Simulation summary

| crystal | space group | case | functional | hole mobility at room temperature (AMSET) [cm²/Vs] | AMSET hole mobility along the second-best axis at room temperature [cm²/Vs] | POP share of the total hole scattering rate at room temperature (pure crystal) [%] | hole POP scattering rate at room temperature (undoped crystal) [per ps] | hole mobility at p = 10¹⁹ cm⁻³ and 300 K (AMSET) [cm²/Vs] | hole conductivity σ$_p$ from AMSET (10¹⁹ holes/cm³, 300 K) [S/cm] |
|---|---|---|---|---|---|---|---|---|---|
| Ba$_2$AgBi | Fm-3m, No. 225 | temperature: 300, bands: hse06, carriers: holes, doping: 19 | AMSET without the carriers' screening of phonons (r²SCAN's bands fitted to HSE06's, with spin-orbit coupling) | 526 | 526 | 93 | 17.8 | 420 | 673 |
| Te$_2$Se | P2$_1$2$_1$2, No. 18 | temperature: 300, bands: hse06, carriers: holes, doping: 19 | AMSET without the carriers' screening of phonons (r²SCAN's bands fitted to HSE06's, with spin-orbit coupling) | 16 | 16 | 86 | 98.4 | 13 | 21 |